Task: estimate the GGA-PBEsol result for a neutral vacancy on the carbon sublattice (V(C)) (site 1 of 2) in hexagonal tantalum(IV) carbide (TaC) (P6₃mc) (32-atom cell).
Answer: mean outward displacement of first-shell atoms from the defect site -0.161 Å and max. displacement of host atoms 0.234 Å

Q: What does GGA-PBE give for a neutral vacancy on the germanium sublattice (V(Ge)) (site 4 of 4) in orthorhombic Ge₂Si₃ (Imm2) (30-atom cell)?
A: The mean outward displacement of first-shell atoms from the defect site is -0.231 Å and the max. displacement of host atoms is 0.330 Å.